- the gas-phase insertion WH2Cp2 + SiCl2 → WH(SiHCl2)Cp2: transition-state theory with Eckart tunneling on ωB97M-V//ωB97X-D3(BJ) (remark: this method missed its lab check on rates; may be far slower at low pressure) log₁₀[k∞(100 °C)/(cm³ molec⁻¹ s⁻¹)] -21.2, log₁₀[k∞(200 °C)/(cm³ molec⁻¹ s⁻¹)] -19.9, log₁₀[k∞(300 °C)/(cm³ molec⁻¹ s⁻¹)] -19.1, log₁₀[k∞(400 °C)/(cm³ molec⁻¹ s⁻¹)] -18.5